Crystal, Case, Theory, Remark, Result
the reaction RhCl(CO)2* → RhCl(CO)* + CO* on Al/Rh-terminated RhAl(110), -, harmonic transition-state theory on r2SCAN+rVV10//rev-vdW-DF2, the same calculation in rev-vdW-DF2 missed its lab check on barriers; it probably has a faster way to split, "log₁₀ of the forward rate constant k_f (s⁻¹) at 200 °C 10.8; log₁₀ of the forward rate constant k_f (s⁻¹) at 300 °C 11.2; log₁₀ of the forward rate constant k_f (s⁻¹) at 400 °C 11.4; common logarithm of the rate constant of the back reaction in s⁻¹ per site, at 300 °C and unit coverages 4.3; log10 of the reaction probability per gas-surface collision at 300 °C 0.0"
scission of SiFI3* into SiFI2* and I* on the (011) face of IrSi terminated by Si (axes b < a < c), -, harmonic transition-state theory on RPBE//rev-vdW-DF2, "no saddle, as the path falls straight to the products; the reactant is unbound in this method, so this means little", log₁₀ of the forward rate constant k_f (s⁻¹) at 200 °C 12.4; log₁₀ of the forward rate constant k_f (s⁻¹) at 300 °C 12.4; log₁₀ of the forward rate constant k_f (s⁻¹) at 400 °C 12.3
CH3OH(ads) → CH3O(ads) + H(ads) on Si-terminated tetragonal WSi2(112), -, harmonic transition-state theory on rev-vdW-DF2, this method missed its lab check on barriers, "log₁₀ of the forward rate constant k_f (s⁻¹) at 200 °C 10.0; log₁₀ of the forward rate constant k_f (s⁻¹) at 300 °C 10.5; log₁₀ of the forward rate constant k_f (s⁻¹) at 400 °C 10.8; common logarithm of the rate constant of the back reaction in s⁻¹ per site, at 300 °C and unit coverages -2.7; log10 of the reaction probability per gas-surface collision at 300 °C -0.3"
formation of ScCl2* and Cl* from ScCl3* on the Al/Sc-terminated Al3Sc(111) slab with H preadsorbed at an areal density of 10.3 nm⁻², cell cross-section 1.16 nm^2, harmonic transition-state theory on r2SCAN+rVV10//rev-vdW-DF2, "the same calculation in rev-vdW-DF2 missed its lab check on clean surfaces' barriers; the barrier may be far too high, as the path may not begin at the reactant's lowest pose; the layer rearranges into a higher form than its reference, and a lower one may exist; may be too fast, as any rise to the separated fragments isn't counted", "log₁₀ of the forward rate constant k_f (s⁻¹) at 200 °C 3.0; log₁₀ of the forward rate constant k_f (s⁻¹) at 300 °C 4.7; log₁₀ of the forward rate constant k_f (s⁻¹) at 400 °C 5.9; log10 of the reactive sticking coefficient at 300 °C, neglecting site blocking by the layer 0.0"
CH3CHCH* → CH2CHCH* + H* on the Si-terminated TaSi2(10-12) surface, -, harmonic transition-state theory on r2SCAN+rVV10//rev-vdW-DF2, the same calculation in rev-vdW-DF2 missed its lab check on barriers, "log₁₀ of the forward rate constant k_f (s⁻¹) at 200 °C -1.7; log₁₀ of the forward rate constant k_f (s⁻¹) at 300 °C 0.7; log₁₀ of the forward rate constant k_f (s⁻¹) at 400 °C 2.4; common logarithm of the rate constant of the back reaction in s⁻¹ per site, at 300 °C and unit coverages -1.1"
reaction Ni(EtCp)2* → Ni(cyclo[C(CHCH3)CHCHCHCH])(EtCp)* + H* on Al/Ni-terminated NiAl(110), -, harmonic transition-state theory on r2SCAN+rVV10//rev-vdW-DF2, the same calculation in rev-vdW-DF2 missed its lab check on barriers, "log₁₀ of the forward rate constant k_f (s⁻¹) at 200 °C 2.2; log₁₀ of the forward rate constant k_f (s⁻¹) at 300 °C 3.9; log₁₀ of the forward rate constant k_f (s⁻¹) at 400 °C 5.2; common logarithm of the rate constant of the back reaction in s⁻¹ per site, at 300 °C and unit coverages 0.6; log10 of the reaction probability per gas-surface collision at 300 °C -6.4"
the reaction C2H5* → CH3* + CH2* on Ru(10-11), -, harmonic transition-state theory on r2SCAN+rVV10//rev-vdW-DF2, the same calculation in rev-vdW-DF2 missed its lab check on barriers, "log₁₀ of the forward rate constant k_f (s⁻¹) at 200 °C 3.3; log₁₀ of the forward rate constant k_f (s⁻¹) at 300 °C 5.1; log₁₀ of the forward rate constant k_f (s⁻¹) at 400 °C 6.3; common logarithm of the rate constant of the back reaction in s⁻¹ per site, at 300 °C and unit coverages -1.7"
Al(CH3)ClF* → Al(CH3)Cl* + F* on the Al-terminated Al3Ti(110) surface, -, harmonic transition-state theory on rev-vdW-DF2, this method missed its lab check on barriers, "log₁₀ of the forward rate constant k_f (s⁻¹) at 200 °C 7.1; log₁₀ of the forward rate constant k_f (s⁻¹) at 300 °C 8.1; log₁₀ of the forward rate constant k_f (s⁻¹) at 400 °C 8.8; common logarithm of the rate constant of the back reaction in s⁻¹ per site, at 300 °C and unit coverages 11.4; log10 of the reaction probability per gas-surface collision at 300 °C 0.0"
reaction Ti(CH3CH(CH3)O)4* + H* → Ti(CH3CH(CH3)O)3* + CH3CH(CH3)OH* on Al-terminated γ-TiAl(110), -, harmonic transition-state theory on optB88-vdW//rev-vdW-DF2, the same calculation in rev-vdW-DF2 missed its lab check on barriers, "log10 of the site-normalized forward rate constant in s⁻¹ at unit coverages, 200 °C -8.3; log10 of the site-normalized forward rate constant in s⁻¹ at unit coverages, 300 °C -4.2; log10 of the site-normalized forward rate constant in s⁻¹ at unit coverages, 400 °C -1.3; common logarithm of the rate constant of the back reaction in s⁻¹ per site, at 300 °C and unit coverages 7.2"
reaction Mo(CH2CHCH2)Cp(CO)2* → Mo(CH2CHCH2)(CO)2* + (Cp)* on Mo(110) precovered with 1.7 CH2CHCH2 per nm², cell cross-section 1.75 nm^2, harmonic transition-state theory on r2SCAN+rVV10//rev-vdW-DF2, "the same calculation in rev-vdW-DF2 missed its lab check on clean surfaces' barriers; an adsorbed state may be short-lived; a lower path may have been missed; only an estimate, as no saddle converged; may be too fast, as any rise to the separated fragments isn't counted; DFT didn't follow the whole path", log₁₀ of the forward rate constant k_f (s⁻¹) at 200 °C -17.6; log₁₀ of the forward rate constant k_f (s⁻¹) at 300 °C -12.1; log₁₀ of the forward rate constant k_f (s⁻¹) at 400 °C -8.1
CH2C(CH2)NH* → CH2C(CH2)N* + H* on the Si-terminated CoSi2(111) surface, -, harmonic transition-state theory on r2SCAN+rVV10//rev-vdW-DF2, the same calculation in rev-vdW-DF2 missed its lab check on barriers, "log₁₀ of the forward rate constant k_f (s⁻¹) at 200 °C 3.8; log₁₀ of the forward rate constant k_f (s⁻¹) at 300 °C 5.4; log₁₀ of the forward rate constant k_f (s⁻¹) at 400 °C 6.5; common logarithm of the rate constant of the back reaction in s⁻¹ per site, at 300 °C and unit coverages 4.7"
surface reaction CH3CH(CH3)NC(CH3)N(ads) + O(ads) → CH3C(CH3)NC(CH3)N(ads) + OH(ads) on Cu(111), -, harmonic transition-state theory on optB88-vdW//rev-vdW-DF2, the same calculation in rev-vdW-DF2 missed its lab check on barriers, "log10 of the site-normalized forward rate constant in s⁻¹ at unit coverages, 200 °C 3.9; log10 of the site-normalized forward rate constant in s⁻¹ at unit coverages, 300 °C 5.5; log10 of the site-normalized forward rate constant in s⁻¹ at unit coverages, 400 °C 6.6; common logarithm of the rate constant of the back reaction in s⁻¹ per site, at 300 °C and unit coverages 2.2"
"SiHCH2CHCH2* -> SiCH2CHCH2* + H* on RhSi(011) with the MnP structure, Si-terminated, in the b < a < c setting", -, harmonic transition-state theory on r2SCAN+rVV10//rev-vdW-DF2, the same calculation in rev-vdW-DF2 missed its lab check on barriers; the saddle has no imaginary mode on a rigid slab, "log₁₀ of the forward rate constant k_f (s⁻¹) at 200 °C 8.9; log₁₀ of the forward rate constant k_f (s⁻¹) at 300 °C 9.7; log₁₀ of the forward rate constant k_f (s⁻¹) at 400 °C 10.3; common logarithm of the rate constant of the back reaction in s⁻¹ per site, at 300 °C and unit coverages 9.4"
the reaction CNH2* → CNH* + H* on Si/Ti-terminated C54-TiSi2(131) (axes a < b < c), -, harmonic transition-state theory on RPBE//rev-vdW-DF2, -, "log₁₀ of the forward rate constant k_f (s⁻¹) at 200 °C 1.0; log₁₀ of the forward rate constant k_f (s⁻¹) at 300 °C 3.1; log₁₀ of the forward rate constant k_f (s⁻¹) at 400 °C 4.6; common logarithm of the rate constant of the back reaction in s⁻¹ per site, at 300 °C and unit coverages 4.6"
the reaction CH3N(C)CH2* → CH3N(C)CH* + H* on Rh(111), -, harmonic transition-state theory on rev-vdW-DF2, this method missed its lab check on barriers, "log₁₀ of the forward rate constant k_f (s⁻¹) at 200 °C 6.9; log₁₀ of the forward rate constant k_f (s⁻¹) at 300 °C 8.1; log₁₀ of the forward rate constant k_f (s⁻¹) at 400 °C 9.0; common logarithm of the rate constant of the back reaction in s⁻¹ per site, at 300 °C and unit coverages 7.8"
the reaction cyclo[CH(SiCl)CHCHCHCH]* → (Cp)* + SiCl* on Si-terminated NbSi2(10-12), -, harmonic transition-state theory on RPBE//rev-vdW-DF2, "the barrier may be too low, as DFT didn't follow the whole path", "log₁₀ of the forward rate constant k_f (s⁻¹) at 200 °C 9.9; log₁₀ of the forward rate constant k_f (s⁻¹) at 300 °C 10.6; log₁₀ of the forward rate constant k_f (s⁻¹) at 400 °C 11.1; common logarithm of the rate constant of the back reaction in s⁻¹ per site, at 300 °C and unit coverages 4.9"
reaction Ta(HF)N* → TaN* + HF* on N-terminated ε-TaN(10-11), -, harmonic transition-state theory on RPBE//rev-vdW-DF2, a reactant or product has no intact minimum, log₁₀ of the forward rate constant k_f (s⁻¹) at 200 °C 10.1; log₁₀ of the forward rate constant k_f (s⁻¹) at 300 °C 10.6; log₁₀ of the forward rate constant k_f (s⁻¹) at 400 °C 11.0
reaction Al(N(CH3)2)(Me-amd)* → Al(Me-amd)* + N(CH3)2* on Al-terminated θ-CuAl2(001), "Me-amd: N,N'-dimethylacetamidinate", harmonic transition-state theory on r2SCAN+rVV10//rev-vdW-DF2, the same calculation in rev-vdW-DF2 missed its lab check on barriers, "log₁₀ of the forward rate constant k_f (s⁻¹) at 200 °C 3.7; log₁₀ of the forward rate constant k_f (s⁻¹) at 300 °C 5.4; log₁₀ of the forward rate constant k_f (s⁻¹) at 400 °C 6.6; common logarithm of the rate constant of the back reaction in s⁻¹ per site, at 300 °C and unit coverages 6.1"
surface reaction CCHCHCHCO_ads → CHCHCHC_ads + CO_ads over Ni(111), -, harmonic transition-state theory on optB88-vdW//rev-vdW-DF2, the same calculation in rev-vdW-DF2 missed its lab check on barriers, "log₁₀ of the forward rate constant k_f (s⁻¹) at 200 °C 8.5; log₁₀ of the forward rate constant k_f (s⁻¹) at 300 °C 9.4; log₁₀ of the forward rate constant k_f (s⁻¹) at 400 °C 10.0; common logarithm of the rate constant of the back reaction in s⁻¹ per site, at 300 °C and unit coverages 2.6"
the reaction SiI2* → SiI* + I* on Ru/Si-terminated CsCl-type RuSi(110), -, harmonic transition-state theory on rev-vdW-DF2, this method missed its lab check on barriers, "log₁₀ of the forward rate constant k_f (s⁻¹) at 200 °C 11.2; log₁₀ of the forward rate constant k_f (s⁻¹) at 300 °C 11.4; log₁₀ of the forward rate constant k_f (s⁻¹) at 400 °C 11.4; common logarithm of the rate constant of the back reaction in s⁻¹ per site, at 300 °C and unit coverages 8.3; log10 of the reaction probability per gas-surface collision at 300 °C 0.0"
the reaction Hf(N(CH3)2)2(NH)* → Hf(N(CH3)2)2N* + H* on Hf/N-terminated HfN(100), -, harmonic transition-state theory on rev-vdW-DF2, this method missed its lab check on barriers; the program warned about an electronic state, "log₁₀ of the forward rate constant k_f (s⁻¹) at 200 °C -0.3; log₁₀ of the forward rate constant k_f (s⁻¹) at 300 °C 2.0; log₁₀ of the forward rate constant k_f (s⁻¹) at 400 °C 3.6; common logarithm of the rate constant of the back reaction in s⁻¹ per site, at 300 °C and unit coverages 0.8"
surface reaction HCOOH_ads → HCO_ads + OH_ads over W(110), -, harmonic transition-state theory on optB88-vdW//rev-vdW-DF2, the same calculation in rev-vdW-DF2 missed its lab check on barriers, "log₁₀ of the forward rate constant k_f (s⁻¹) at 200 °C 11.4; log₁₀ of the forward rate constant k_f (s⁻¹) at 300 °C 11.8; log₁₀ of the forward rate constant k_f (s⁻¹) at 400 °C 12.0; common logarithm of the rate constant of the back reaction in s⁻¹ per site, at 300 °C and unit coverages -1.8; log10 of the reaction probability per gas-surface collision at 300 °C 0.0"
the reaction AlH(N(CH3)3)* → Al(N(CH3)3)* + H* on Al-terminated Al3Ta(110), -, harmonic transition-state theory on r2SCAN+rVV10//rev-vdW-DF2, the same calculation in rev-vdW-DF2 missed its lab check on barriers; the saddle has no imaginary mode on a rigid slab, "log₁₀ of the forward rate constant k_f (s⁻¹) at 200 °C 6.9; log₁₀ of the forward rate constant k_f (s⁻¹) at 300 °C 7.9; log₁₀ of the forward rate constant k_f (s⁻¹) at 400 °C 8.7; common logarithm of the rate constant of the back reaction in s⁻¹ per site, at 300 °C and unit coverages 11.9"
dissociation step *CH2C → *CH2 + *C on the (111) facet of Ir, -, harmonic transition-state theory on RPBE//rev-vdW-DF2, further bonds break past the saddle, "log₁₀ of the forward rate constant k_f (s⁻¹) at 200 °C -6.8; log₁₀ of the forward rate constant k_f (s⁻¹) at 300 °C -3.3; log₁₀ of the forward rate constant k_f (s⁻¹) at 400 °C -0.8; common logarithm of the rate constant of the back reaction in s⁻¹ per site, at 300 °C and unit coverages 2.6"
CHNH2* dissociation into NH2* and CH* on the Ni/Si-terminated NiSi(111) surface, -, harmonic transition-state theory on r2SCAN+rVV10//rev-vdW-DF2, the same calculation in rev-vdW-DF2 missed its lab check on barriers, "log₁₀ of the forward rate constant k_f (s⁻¹) at 200 °C 6.5; log₁₀ of the forward rate constant k_f (s⁻¹) at 300 °C 7.7; log₁₀ of the forward rate constant k_f (s⁻¹) at 400 °C 8.6; common logarithm of the rate constant of the back reaction in s⁻¹ per site, at 300 °C and unit coverages -0.1"
the reaction RuCl* → Ru* + Cl* on Al-terminated RuAl(100), -, harmonic transition-state theory on RPBE//rev-vdW-DF2, -, "log₁₀ of the forward rate constant k_f (s⁻¹) at 200 °C 5.6; log₁₀ of the forward rate constant k_f (s⁻¹) at 300 °C 6.8; log₁₀ of the forward rate constant k_f (s⁻¹) at 400 °C 7.6; common logarithm of the rate constant of the back reaction in s⁻¹ per site, at 300 °C and unit coverages 7.2"
the reaction H2O* + I* → HI* + OH* on Si-terminated Mo3Si(110), -, harmonic transition-state theory on rev-vdW-DF2, this method missed its lab check on barriers, "log10 of the site-normalized forward rate constant in s⁻¹ at unit coverages, 200 °C 5.3; log10 of the site-normalized forward rate constant in s⁻¹ at unit coverages, 300 °C 6.5; log10 of the site-normalized forward rate constant in s⁻¹ at unit coverages, 400 °C 7.4; common logarithm of the rate constant of the back reaction in s⁻¹ per site, at 300 °C and unit coverages 11.0"
reaction Ti(NH)F* + H* → Ti(NH)* + HF* on the N/Ti-terminated TiN(100) surface, -, harmonic transition-state theory on optB88-vdW//rev-vdW-DF2, the same calculation in rev-vdW-DF2 missed its lab check on barriers; freeing the products takes more than this barrier; a reactant or product has no intact minimum, "log10 of the site-normalized forward rate constant in s⁻¹ at unit coverages, 200 °C -13.1; log10 of the site-normalized forward rate constant in s⁻¹ at unit coverages, 300 °C -8.4; log10 of the site-normalized forward rate constant in s⁻¹ at unit coverages, 400 °C -5.2"